Crystal & Case & Theory & Remark & Sublimation enthalpy at 298 K [kJ/mol] \\
\hline
solid Lu(C2H12B2N)3(thf) (C2H12B2N has SMILES [BH3-][N+]([BH3-])(C)C) & molecular crystal, space group P21/c, 4 formula units per primitive cell & PBE0-D4//rev-vdW-DF2 & the same calculation in rev-vdW-DF2 missed its lab check on differences between like compounds & 124.5 \\
solid Gd(C12H22NO2)3 (C12H22NO2 has SMILES CCC(C=C([O-])C(C)(C)C)=NCCOC) & molecular crystal, space group P-1, 2 formula units per primitive cell, hypothetical packing copied from the Nd analogue & PBE0-D4//rev-vdW-DF2 & the same calculation in rev-vdW-DF2 missed its lab check on differences between like compounds & 145.3 \\
sublimation In2(C8H18As)2(Et)4(s) → In2(C8H18As)2(Et)4(g) (C8H18As has SMILES CC(C)(C)[As-]C(C)(C)C) & molecular crystal, space group P2/c, 2 formula units per primitive cell & PBE0-D4//rev-vdW-DF2 & the same calculation in rev-vdW-DF2 missed its lab check on differences between like compounds & 125.0 \\